As2SeS2 (Pmn21) | r²SCAN+rVV10 | exfoliation energy: 16.3 meV/Å²